Simulation summary

We ran PET-OMat-S (machine-learned potential) on In2Al2AsSb3 (No. 42) and found that its average volume per atom is 31.4 Å^3/atom.
We ran PBEsol on L12 FePt3 (No. 221) (-0.8% uniaxial strain parallel to [111]) (remark: not the ground state) and found that its theoretical Eg is 0.00 eV.
We ran evGW0@PBEsol on Pb3CdS4 (No. 215) and found that its theoretical smallest direct gap is 1.928 eV and its optical transition energy (median) is 5.152 eV.
When Sc3BiN (No. 221) is calculated with PBEsol, the ΔEf is -1.12 eV/atom.
When C18H12N4 (P-1) (at 1.5 GPa) is calculated with SCC-DFTB+LJ (tight binding), the conduction-band effective mass is 2.79 m₀.
We ran SevenNet-l3i5 (machine-learned potential) on HfRuNiSi2 (Cccm) and found that its GH is 44.04 GPa, its polycrystalline Young's modulus (Hill) is 122.0 GPa, its Poisson's ratio (Voigt–Reuss–Hill average) is 0.386, its longitudinal sound speed in the polycrystalline material is 5.154 km s⁻¹, its polycrystalline transverse sound velocity is 2.224 km s⁻¹ and its θD from elastic constants is 305.3 K.
When In4SnSe4 (No. 205) is calculated with r2SCAN, the average volume per atom is 29.9 Å^3/atom.
We ran HSE06 on antifluorite K2ReCl6 (Fm-3m) (-1.5% uniaxial strain along [001]) (remark: not the ground state) and found that its theoretical Eg is 2.81 eV.